Computed values

formula  symmetry  system  method  result
Cd2Pd5Mg  I4/mmm  -  HSE06  DOS near E_F (about ±0.2 eV) 0.176 states/eV per atom; Hill shear modulus 41.36 GPa; isotropic Young's modulus in the Voigt–Reuss–Hill (VRH) scheme 111.8 GPa; elastic modulus C11 192.2 GPa; elastic modulus C12 61.91 GPa; elastic modulus C13 119.6 GPa
TiNbV2N4  P4/mmm  +2% biaxial strain in the (110) plane, other dimensions held  MVS  DOS near E_F (about ±0.2 eV) 0.731 states/eV per atom
Cu2Ta  Immm  -  r²SCAN  DOS near E_F (about ±0.2 eV) 0.317 states/eV per atom; Fermi velocity averaged over the Fermi surface 5.395 10⁵ m/s
YNiZn4  F-43m  -  r²SCAN  DOS near E_F (about ±0.2 eV) 0.629 states/eV per atom